Calculated properties

PtV2Se6 [C2/m] by r2SCAN+rVV10 => Pt–Se nearest-neighbor distance 2.44 Å, V–Se nearest-neighbor distance 2.50 Å